First-principles data

r2SCAN gives an O atom (bonded to 2 In and 2 Zn; 2.56 Å from the defect) at an O vacancy holding two H (charge 0; as two H on metals; the missing O was bonded to 2 In and 1 Ga; nearest metals Ga at 1.7 Å, In at 2.0 Å, In at 2.4 Å, Ga at 3.3 Å and Zn at 3.8 Å) in a-InGaZnO$_{4}$ (low density, 4.75 g/cc) (remark: such values missed their lab check; a learned potential made the glass) an oxygen-17 quadrupolar coupling C_Q of 3.79 MHz and an EFG tensor asymmetry of 0.46.